crystal  case  method  remark  removal energy (at the easiest site found, with any ligands taken from the surface) [eV]
germanium (100)-(2×1) with a single hydrogen on each dimer atom, after 4.7 H per nm² are replaced by chlorine  removal of one surface atom as GeCl(g), simulation cell with a 1.28 nm² cross-section parallel to the surface  RPBE//r2SCAN+rVV10  not checked against measurements; an upper bound  3.35
GaAs(110) surface carrying 1.5 adsorbed bromine atoms per nm², with no adsorbates beforehand  removal of one surface atom as GaBr(g), simulation cell with a 1.35 nm² cross-section parallel to the surface  HSE06//r2SCAN+rVV10  not checked against measurements; an upper bound  2.22
initially bare Rh(111), after adsorbing 4.0 F per nm²  removal of one surface atom as RhF3(g), 0.75 nm² cell  RPBE//r2SCAN+rVV10  not checked against measurements; an upper bound; its electronic state is in doubt; r2SCAN+rVV10's magnetism here may be an artefact  3.95
H/4H-SiC(11-20) at 14.9 H per nm², starting from the bare surface  removal of one surface atom as SiH(g), simulation cell with a 1.07 nm² cross-section parallel to the surface  rev-vdW-DF2//r2SCAN+rVV10  not checked against measurements; an upper bound  9.00